DFT results

a free-standing (111) film of 5 cation layers cut from non-polar orthorhombic (Pbcn) HfO2, indexed on a 4.9 × 5.7 × 5.2 Å cell, at +3% biaxial strain, bare / LDA on r2SCAN+rVV10 geometries (remark: not checked against measurements; it may have no barrier to the lower form; only metastable) / E_surf (mean of both faces, relative to the equally strained crystal): 1.54 J/m^2 / relative energy (unstrained monoclinic P21/c bulk taken as zero): 772.1 meV per cation / absolute difference in E_vac between the top and bottom surfaces: 0.00 eV